Calculated properties

[DFT-PBEsol] Ca₃Ga₂As₄ (C2/c): bulk modulus B0 = 51 GPa
[SevenNet-0 (machine-learned potential)] SrAu2Ga (R-3m): bulk modulus B0 = 58 GPa
[DFT-PBEsol] Pt₂AuCu₂ (C2/m): bulk modulus B0 = 212 GPa
[MACE-MPA-0 (machine-learned potential)] ordered Hg₀.₅Zn₀.₅Se₀.₃₇₅S₀.₆₂₅ (P1): bulk modulus B0 = 53 GPa
[DFT-PBEsol] CaCu4Tl (F-43m): bulk modulus B0 = 96 GPa
[MACE-MPA-0 (machine-learned potential)] KSc₂NbO₆ (R3): bulk modulus B0 = 110 GPa
[SevenNet-l3i5 (machine-learned potential)] ordered Ba₀.₅Ca₂.₅GaO (I4/mmm): bulk modulus B0 = 44 GPa
[DFT-PBEsol] CaLaNiCu (Amm2): bulk modulus B0 = 51 GPa
[DFT-PBEsol] In₇P₂As₄Sb (R3m): bulk modulus B0 = 56 GPa
[DFT-PBEsol] CuIrSnS4 (Imma): bulk modulus B0 = 98 GPa
[DFT-PBEsol] Nb₄VMo (P3̄m1): bulk modulus B0 = 196 GPa
[rVV10] Sn5PbO8 (P-1): bulk modulus B0 = 37 GPa